Computed values

Within PBE0-D3(BJ)//ωB97X-D3(BJ), gaseous ZrF4 (name: zirconium tetrafluoride) is found to have an IP_vert of 14.48 eV. Within r²SCAN, a Zn atom (bonded to 4 O at 1.93 to 2.08 Å) in amorphous InGaZnO4 generated with a cooling rate of 270 K/ps (defect-free quenched configuration #4) (remark: such values missed their lab check; a learned potential made the glass) is found to have a ⁶⁷Zn quadrupolar coupling constant C_Q of -18.6 MHz and an electric field gradient asymmetry parameter of 0.28.